Calculated properties

Task: estimate the derived from the RPA on the spins' coupling (on r2SCAN+U's orbitals) result for Fe4Ti2O9 in #1.
Answer: lead of the best antiparallel order over parallel spins by the RPA 124 meV per magnetic atom

Q: What does derived from the RPA on the spins' coupling (on r2SCAN+U's orbitals) give for RbFeSi2O6 in #15?
A: The lead of the best antiparallel order over parallel spins by the RPA is 18 meV per magnetic atom.

Q: What does derived from the RPA on the spins' coupling (on r2SCAN+U's orbitals) give for Ni7(TeO3)6Cl2 in #148 (remark: too small to rank the orders)?
A: The lead of the best antiparallel order over parallel spins by the RPA is 1.7 meV per magnetic atom.

Task: estimate the derived from the RPA on the spins' coupling (on r2SCAN+U's orbitals) result for KFeP2O7 in P21/c.
Answer: lead of the best antiparallel order over parallel spins by the RPA 6 meV per magnetic atom